{"formula": "trigonal Te", "case": "(0001) plane strained biaxially by +2.4%", "xc": "PBE+D3(BJ)", "lowest optical phonon at the zone centre (negative if imaginary) [cm⁻¹]": 83.94}
{"formula": "trigonal TaMoSe3Te", "sg": "P3m1, No. 156", "case": "-0.5% uniaxial strain parallel to [1-100]", "xc": "rev-vdW-DF2", "lattice constant a [Å]": 3.419, "lattice constant c [Å]": 13.24, "density [g/cm³]": 7.920, "mean distance to the nearest neighbour [Å]": 2.604, "shortest distance from Se to its first shell of neighbours [Å]": 2.563, "longest distance from Se to its first shell of neighbours [Å]": 2.581}
{"formula": "orthorhombic titanium tungsten oxide (TiWO5)", "sg": "Pmn2_1, No. 31", "case": "(100) plane strained biaxially by -1.5%", "xc": "PET-OMat-S (machine-learned potential)", "energy relative to the unstrained cell [meV/atom]": 6.539, "mean in-plane stress, positive in tension [GPa]": -5.308}
{"formula": "monoclinic vanadium tungsten molybdenum silicide (VW2MoSi8)", "sg": "P2/m, No. 10", "xc": "SCAN", "remark": "doubtful: it includes the strain energy of another functional's geometry", "formation energy [eV/atom]": -0.35}
{"formula": "orthorhombic intermetallic Re3Fe3Ni2", "sg": "Amm2, No. 38", "case": "using the Re3Fe3Pt2 cell parameters", "xc": "DFT (PBE)", "calculated band gap [eV]": 0.00}
{"formula": "Cs2Ba3Sr3", "sg": "R3m", "case": "+1% uniaxial strain along [0001]", "xc": "DFT (PBE)", "density of states within about 0.2 eV of the Fermi level [states/eV per atom]": 1.664, "energy relative to the unstrained cell [meV/atom]": 0.223, "uniaxial stress, positive in tension [GPa]": 0.159}
{"formula": "KScRu2O6", "sg": "Amm2", "case": "on the lattice of KScHf2O6", "xc": "DFT (PBE)", "mean distance to the nearest neighbour [Å]": 2.069, "mean distance from the Ru site to its 6 nearest neighbours [Å]": 2.089}
{"formula": "orthorhombic lithium lead hafnium selenide (Li2PbHfSe4)", "sg": "Pmm2, No. 25", "case": "under 1 GPa", "xc": "WC", "mean electron effective mass [m_e]": 0.41}